{"compound": "ordered TiPtGe0.5Si0.5", "space_group": "P-4m2", "method": "PBEsol on HSE06 bands+SOC", "μh (⊥ c, 300 K) [cm² V⁻¹ s⁻¹]": 73.29, "hole mobility along the c axis at 300 K [cm² V⁻¹ s⁻¹]": 73.39, "300 K average hole mobility in the plane of the applied strain [cm² V⁻¹ s⁻¹]": 73.29, "p-type carrier mobility at 300 K, perpendicular to the plane of applied strain [cm² V⁻¹ s⁻¹]": 73.39}
{"compound": "AlBN2", "space_group": "R3m", "method": "PBEsol on HSE06 bands+SOC", "μh (⊥ c, 300 K) [cm² V⁻¹ s⁻¹]": 53.84, "hole mobility along the c axis at 300 K [cm² V⁻¹ s⁻¹]": 11.51, "300 K mobility of holes in the loading direction [cm² V⁻¹ s⁻¹]": 11.51, "300 K mobility of holes averaged over directions perpendicular to the stress [cm² V⁻¹ s⁻¹]": 53.84}
{"compound": "Al3P2As", "space_group": "I-4m2", "method": "PBEsol on HSE06 bands+SOC", "μh (⊥ c, 300 K) [cm² V⁻¹ s⁻¹]": 165.5, "hole mobility along the c axis at 300 K [cm² V⁻¹ s⁻¹]": 135.3, "300 K average hole mobility in the plane of the applied strain [cm² V⁻¹ s⁻¹]": 165.5, "p-type carrier mobility at 300 K, perpendicular to the plane of applied strain [cm² V⁻¹ s⁻¹]": 135.3}